Task: estimate the rev-vdW-DF2 result for an ordered monolayer of the alcohol C8H18O (R-OH → RO* + H*, R = octyl, H* on a surface anion) on bare tetragonal SrTiO3(001), SrO-ended (4.95 molecules/nm², 3 per cell) (remark: this kind of calculation missed its lab check; such tilts were far too large).
Answer: mean tilt angle θ of the tails relative to the surface normal 32.3 °